Computed values

Ca2NiAl3O8 [P21]
functional: r²SCAN
net magnetic moment μ: 0.21 μB/atom

Al3PAs2 [I-4m2], +1.5% uniaxial strain along [100]
functional: PBEsol
atomic volume: 22.3 A^3/atom

CdCl2-type CoCl2 [R-3m], -2.25% (0001) biaxial strain, out-of-plane dimension fixed
functional: rev-vdW-DF2
mean nearest-neighbour distance: 2.395 Å
minimum first-shell distance around Cl: 2.395 Å
distance from Cl to its farthest first-shell neighbor: 2.395 Å

AlB3N4 [Imm2], P = 2 GPa
functional: GFN1-xTB (tight binding)
calculated lowest direct bandgap: 1.303 eV

TlAlPAs [Pmm2]
functional: BLYP
lowest zone-center optical phonon frequency (negative if imaginary): 62.03 cm⁻¹

ScYLu2O6 [R32], P = 3 GPa
functional: PBEsol
unit cell dimension a: 5.660 Å
c-axis lattice parameter: 14.00 Å
volumetric mass density: 7.439 g/cm^3
mean nearest-neighbour distance: 2.069 Å
minimum first-shell distance around Lu: 2.131 Å
distance from Lu to its farthest first-shell neighbor: 2.176 Å

gamma TiAl
functional: PBEsol
lowest zone-center optical phonon frequency (negative if imaginary): 270.7 cm⁻¹

Ni3AgAl4 [Cmmm], in the Ni3AgZn4 lattice
functional: PBEsol
calculated band gap: 0.00 eV

GaAl2BN4 [Cm]
functional: SevenNet-l3i5 (machine-learned potential)
lowest zone-center optical phonon frequency (negative if imaginary): -300.1 cm⁻¹

Ni2GeSi [Pmc21], ε_biax = +1% in the (010) plane
functional: PBEsol
D(E) averaged from about 0.2 eV below to about 0.2 eV above E_F: 0.270 states/eV per atom
strain energy: 2.290 meV atom⁻¹
direction-averaged in-plane stress σ_ip (positive for tension): 2.869 GPa

HfNbCSi [R3m]
functional: r²SCAN
atomic volume: 14.8 A^3/atom

Pb2HfTiO6 [Pmm2]
functional: PBEsol
atomic volume: 13.4 A^3/atom